formula  case  method  remark  core-level Mo 3d5/2 binding energy (from the Fermi level, calibrated to one measured line) [eV]  core-level Mo 3d5/2 binding-energy shift (relative to the substrate's own line) [eV]
bare Mo(110)  surface Mo atom (bonded to 10 Mo, and to C of the adsorbate; level with the adsorbate-free surface's top heavy atom) beside intact adsorbed Ta(NMe2)5, coverage 0.89 per nm²  RPBE ΔSCF on r²SCAN+rVV10 geometries  its lab check passed, but had no case like this; partly dissociated, with a bond stretched by over 18%; at best metastable, as a reacted form is lower  227.67  -0.22